{"compound": "NiAgCu2", "space_group": "R-3m", "method": "EAM (force field)", "isotropic shear modulus μ (Hill approximation) [GPa]": 29.34, "Hill-averaged Young's modulus [GPa]": 81.11, "elastic constant C11 [GPa]": 158.0, "elastic constant C12 [GPa]": 90.02, "elastic constant C13 [GPa]": 83.81, "elastic constant C33 [GPa]": 207.4}
{"compound": "LuGa2AlO6", "space_group": "Cm", "method": "SevenNet-l3i5+D3(BJ) (machine-learned potential)", "remark": "doubtful: it relaxed to a cell whose proportions differ from the given one's by over 8%", "isotropic shear modulus μ (Hill approximation) [GPa]": 69.30, "Hill-averaged Young's modulus [GPa]": 178.5, "isotropic Poisson ratio (VRH)": 0.288, "aggregate compressional wave velocity V_P [km s⁻¹]": 6.137, "v_t (polycrystal) [km s⁻¹]": 3.347, "elastic Debye temperature θ_D [K]": 489.0}
{"compound": "Cd2SeTe", "space_group": "R3m", "method": "DFT-LDA", "isotropic shear modulus μ (Hill approximation) [GPa]": 15.35, "Hill-averaged Young's modulus [GPa]": 41.75, "elastic constant C11 [GPa]": 74.40, "elastic constant C12 [GPa]": 39.13, "elastic constant C13 [GPa]": 35.09, "elastic constant C33 [GPa]": 79.19}
{"compound": "PrFeS3", "space_group": "Pm-3m", "method": "PET-OMat-S (machine-learned potential)", "isotropic shear modulus μ (Hill approximation) [GPa]": 22.27, "Hill-averaged Young's modulus [GPa]": 61.44, "elastic constant C11 [GPa]": 124.6, "elastic constant C12 [GPa]": 64.76, "elastic constant C44 [GPa]": 18.26}
{"compound": "InGa5Al2As8", "space_group": "Cm", "method": "PET-OMat-S+D3(BJ) (machine-learned potential)", "isotropic shear modulus μ (Hill approximation) [GPa]": 36.50, "Hill-averaged Young's modulus [GPa]": 92.21, "isotropic Poisson ratio (VRH)": 0.263, "hardness (Vickers, empirical estimate) [GPa]": 5.511, "aggregate compressional wave velocity V_P [km s⁻¹]": 4.806, "v_t (polycrystal) [km s⁻¹]": 2.724}
{"compound": "Mg2GeSiN4", "space_group": "P21", "method": "PET-OMAD-S (machine-learned potential)", "isotropic shear modulus μ (Hill approximation) [GPa]": 91.47, "Hill-averaged Young's modulus [GPa]": 230.9}
{"compound": "ScIn2GaO6", "space_group": "R3", "method": "GGA-PBEsol", "isotropic shear modulus μ (Hill approximation) [GPa]": 70.13, "Hill-averaged Young's modulus [GPa]": 186.3, "elastic constant C11 [GPa]": 304.4, "elastic constant C12 [GPa]": 161.4, "elastic constant C13 [GPa]": 119.2}
{"compound": "ScTaInC", "space_group": "P6_3mc", "method": "PET-OMAD-S (machine-learned potential)", "isotropic shear modulus μ (Hill approximation) [GPa]": 77.83, "Hill-averaged Young's modulus [GPa]": 192.5, "elastic constant C11 [GPa]": 228.7, "elastic constant C12 [GPa]": 66.37, "elastic constant C13 [GPa]": 68.14, "elastic constant C33 [GPa]": 233.9}
{"compound": "CdInAlO4", "space_group": "R3m", "method": "SevenNet-l3i5 (machine-learned potential)", "isotropic shear modulus μ (Hill approximation) [GPa]": 39.39, "Hill-averaged Young's modulus [GPa]": 108.7, "elastic constant C11 [GPa]": 202.6, "elastic constant C12 [GPa]": 111.0, "elastic constant C13 [GPa]": 117.1, "elastic constant C33 [GPa]": 276.7}
{"compound": "Co2PtPd", "space_group": "Pmmm", "method": "SevenNet-0 (machine-learned potential)", "isotropic shear modulus μ (Hill approximation) [GPa]": 63.44, "Hill-averaged Young's modulus [GPa]": 171.2, "isotropic Poisson ratio (VRH)": 0.350, "aggregate compressional wave velocity V_P [km s⁻¹]": 4.609, "v_t (polycrystal) [km s⁻¹]": 2.216, "elastic Debye temperature θ_D [K]": 311.7}
{"compound": "Hg5S3Te2", "space_group": "R3m", "method": "PET-OMat-S (machine-learned potential)", "isotropic shear modulus μ (Hill approximation) [GPa]": 13.75, "Hill-averaged Young's modulus [GPa]": 37.01, "elastic constant C11 [GPa]": 57.56, "elastic constant C12 [GPa]": 32.25, "elastic constant C13 [GPa]": 27.41, "elastic constant C33 [GPa]": 71.68}
{"compound": "TiTaRuCo5", "space_group": "Pmm2", "method": "MACE-MPA-0 (machine-learned potential)", "isotropic shear modulus μ (Hill approximation) [GPa]": 91.32, "Hill-averaged Young's modulus [GPa]": 239.7, "isotropic Poisson ratio (VRH)": 0.313, "aggregate compressional wave velocity V_P [km s⁻¹]": 5.661, "v_t (polycrystal) [km s⁻¹]": 2.956, "elastic Debye temperature θ_D [K]": 425.3}